First-principles data

Ti3BN (Cmcm, orthorhombic) by r2SCAN meta-GGA -> mass density 4.84 g/cm3, energy relative to competing phases 60 meV atom⁻¹, cohesive energy 6.18 eV atom⁻¹, DOS at the Fermi level 0.64 per eV per atom
K2CuV2O7 (P-42_1m, tetragonal) by r2SCAN+rVV10 -> mass density 3.04 g/cm3, energy relative to competing phases 17 meV atom⁻¹, cohesive energy 5.24 eV atom⁻¹
Hf4Ta3Mo4Os (R3m, rhombohedral) by r2SCAN meta-GGA -> mass density 13.75 g/cm3, energy relative to competing phases 38 meV atom⁻¹, cohesive energy 6.88 eV atom⁻¹, DOS at the Fermi level 0.45 per eV per atom
WRh2 (Immm) by r2SCAN meta-GGA -> mass density 15.04 g/cm3, energy relative to competing phases 82 meV atom⁻¹, cohesive energy 6.46 eV atom⁻¹, DOS at the Fermi level 0.92 per eV per atom
NaCu7Ti2Se8 (P-4m2) by r2SCAN meta-GGA -> mass density 5.27 g/cm3, energy relative to competing phases 5 meV atom⁻¹, cohesive energy 3.90 eV atom⁻¹
ZrNb2WO4(AsO4)4 (I4, tetragonal) by r2SCAN+rVV10 -> mass density 5.20 g/cm3, energy relative to competing phases 15 meV atom⁻¹, cohesive energy 5.61 eV atom⁻¹
ZrO2 (P4_2/nmc, tetragonal) by r2SCAN meta-GGA -> mass density 6.03 g/cm3, energy relative to competing phases 27 meV atom⁻¹, cohesive energy 7.51 eV atom⁻¹; vs experiment: density = 6.1 g/cm³ (tetragonal, high-temperature form); ZrO2 (P21/c): cohesive energy = 7.59 eV per atom (atomization enthalpy at 298 K, from measured heats, thermochemical cycle)
La8BiSe7 (Fm-3m, cubic) by r2SCAN meta-GGA -> mass density 6.58 g/cm3, energy relative to competing phases 17 meV atom⁻¹, cohesive energy 5.34 eV atom⁻¹, DOS at the Fermi level 0.55 per eV per atom
Y4HfN3Cl4 (R-3m, rhombohedral) by r2SCAN+D4 -> mass density 5.31 g/cm3, DOS at the Fermi level 0.194 per eV per atom
TlInF6 (P2_1/m, monoclinic) by r2SCAN meta-GGA -> mass density 7.50 g/cm3, cohesive energy 3.61 eV atom⁻¹
RaSn3 (P63/mmc) by r2SCAN meta-GGA -> mass density 7.07 g/cm3, energy relative to competing phases 28 meV atom⁻¹, cohesive energy 3.24 eV atom⁻¹, DOS at the Fermi level 0.44 per eV per atom
Ge2Si2BrCl (P-3m1, trigonal) by rev-vdW-DF2 -> mass density 3.44 g/cm3, energy relative to competing phases 55 meV atom⁻¹
In2UN4 (Fd-3m, cubic) by r2SCAN meta-GGA -> mass density 8.61 g/cm3, energy relative to competing phases 466 meV atom⁻¹, cohesive energy 4.46 eV atom⁻¹
NaFeS2 (C2/c, monoclinic) by r2SCAN meta-GGA -> mass density 2.73 g/cm3, energy relative to competing phases 5 meV atom⁻¹, cohesive energy 3.82 eV atom⁻¹
GaBi (Pbcm, orthorhombic) by r2SCAN+rVV10 -> mass density 8.59 g/cm3, cohesive energy 2.76 eV atom⁻¹, DOS at the Fermi level 0.17 per eV per atom
ZnGa6SiAs8 (F-43m, cubic) by r2SCAN meta-GGA -> mass density 5.12 g/cm3, energy relative to competing phases 28 meV atom⁻¹, cohesive energy 3.27 eV atom⁻¹
1T-NbSe2 (P-3m1, trigonal) by r2SCAN+rVV10 -> mass density 6.29 g/cm3, energy relative to competing phases 47 meV atom⁻¹, cohesive energy 5.00 eV atom⁻¹, DOS at the Fermi level 0.60 per eV per atom; vs experiment: NbSe2 (hexagonal, high-temperature form): density = 6.46 g/cm³
IrPS (Pmn2_1, orthorhombic) by r2SCAN meta-GGA -> mass density 9.03 g/cm3, energy relative to competing phases 46 meV atom⁻¹, cohesive energy 5.33 eV atom⁻¹; vs experiment: IrPS (pyrite type): density = 9.4 g/cm³ (298 K, X-ray density)
MgAu2O4 (P2_1/c, monoclinic) by r2SCAN meta-GGA -> mass density 8.79 g/cm3, energy relative to competing phases 121 meV atom⁻¹, cohesive energy 3.70 eV atom⁻¹
Ti2Nb2In (I4/mmm, tetragonal) by r2SCAN meta-GGA -> mass density 7.21 g/cm3, cohesive energy 5.07 eV atom⁻¹, DOS at the Fermi level 0.899 per eV per atom
half-Heusler HfPdSn (F-43m, cubic) by r2SCAN meta-GGA -> mass density 10.60 g/cm3, energy relative to competing phases -172 meV atom⁻¹, cohesive energy 5.35 eV atom⁻¹
α-GeTe by r2SCAN+rVV10 -> mass density 6.12 g/cm3, energy relative to competing phases 24 meV atom⁻¹, cohesive energy 3.33 eV atom⁻¹; vs experiment: density = 6.2 g/cm³ (approximate), cohesive energy = 589 kJ/mol (heats of formation)
antiperovskite Ti3InN by r2SCAN+rVV10 -> mass density 6.18 g/cm3, energy relative to competing phases 27 meV atom⁻¹, cohesive energy 5.44 eV atom⁻¹, DOS at the Fermi level 0.43 per eV per atom; vs experiment: density = 6.15 g/cm³ (cubic, X-ray density)
TeI2 (P42/mnm) by r2SCAN meta-GGA -> mass density 4.00 g/cm3, cohesive energy 1.60 eV atom⁻¹